Calculated properties

PBEsol gives cubic KLaHf2O6 in Fm-3m (remark: doubtful) a hole effective mass mh* harmonically averaged over directions of 1.330 mₑ.

PBEsol predicts that Ta2NbMoP4 in P3m1 has a density of states within about 0.2 eV of the Fermi energy of 0.316 states/eV per atom.